First-principles data

Ba₂MgB₂O₆ in R3̄m
functional: DFT (r2SCAN)
formation energy: -3.06 eV/atom

KRuBi₂O₆ in R3
functional: SevenNet-l3i5 (machine-learned potential)
formation energy: -1.16 eV/atom

Hf₂ReS₃Se₃ in Cm
functional: rVV10
formation energy: -0.97 eV/atom

tin sesquiselenide (Sn₂Se₃) in R3̄m
functional: hybrid DFT (HSE06)
remark: doubtful: it includes the strain energy of another functional's geometry
formation energy: -0.35 eV/atom

CsRb₃Pb₂Sb₄ in Amm2
functional: DFT-PBEsol
formation energy: -0.28 eV/atom

Ba₃ZnAlSn₂ in Imm2
functional: DFT-PBEsol
formation energy: -0.53 eV/atom

Zr4Ag3Pt5Sn4 in P-43m
functional: DFT (LDA)
remark: doubtful: it includes the strain energy of another functional's geometry
formation energy: -0.56 eV/atom

Cu₃Ni in P6₃/mmc
functional: DFT (LDA)
remark: doubtful: it includes the strain energy of another functional's geometry
formation energy: 0.03 eV/atom